Q: What does r2SCAN+rVV10 give for monoclinic Rb₂PuTe₃ in C2/m, #12?
A: The computed band gap with spin-orbit coupling is 0.20 eV.

Q: What does hybrid DFT (HSE06) give for KPbDyBr6 in P-31c (remark: 4f levels left out)?
A: The computed band gap with spin-orbit coupling is 4.16 eV and the computed least direct gap with spin-orbit coupling is 4.21 eV.

Q: What does hybrid DFT (HSE06) give for monoclinic TmBiCl₆ in C2, #5 (remark: 4f levels left out)?
A: The computed band gap with spin-orbit coupling is 3.89 eV and the computed least direct gap with spin-orbit coupling is 3.96 eV.

Q: What does r2SCAN+rVV10 give for monoclinic Rb₂Sm₂US₆ in C2/m, #12 (remark: 4f levels left out)?
A: The computed band gap with spin-orbit coupling is 0.75 eV.

Task: estimate the hybrid DFT (HSE06) result for a random substitutional alloy of Ba₀.₇₅Sr₂.₂₅GeO in Pnma, #62.
Answer: computed band gap with spin-orbit coupling 0.59 eV and computed gap bowing 0.42 eV

Q: What does r2SCAN+rVV10 give for orthorhombic La₆BiAs₄ in Cmcm, #63?
A: The computed band gap with spin-orbit coupling is 0.00 eV.

Q: What does DFT (r2SCAN) give for orthorhombic Ba₅Ir₂O₁₀ in C222₁, #20?
A: The computed band gap with spin-orbit coupling is 0.33 eV.

Q: What does DFT (r2SCAN) give for tetragonal Na₂CaPaF₈ in I4̄m2, #119?
A: The computed band gap with spin-orbit coupling is 0.71 eV.

Q: What does hybrid DFT (HSE06) give for monoclinic Tl₃DyBi₂S₆ in C2/m, #12 (remark: 4f levels left out)?
A: The computed band gap with spin-orbit coupling is 1.16 eV and the computed least direct gap with spin-orbit coupling is 1.58 eV.

Task: estimate the hybrid DFT (HSE06) result for orthorhombic Nd₃BiO₄Cl₄ in Pmm2, #25 (remark: 4f levels left out).
Answer: computed band gap with spin-orbit coupling 4.33 eV and computed least direct gap with spin-orbit coupling 4.47 eV

Q: What does r2SCAN+rVV10 give for monoclinic IrF₄ in P2₁/c, #14?
A: The computed band gap with spin-orbit coupling is 0.62 eV.

Q: What does DFT (r2SCAN) give for tetragonal Li₂NpF₈ in I4/mmm, #139?
A: The computed band gap with spin-orbit coupling is 0.58 eV.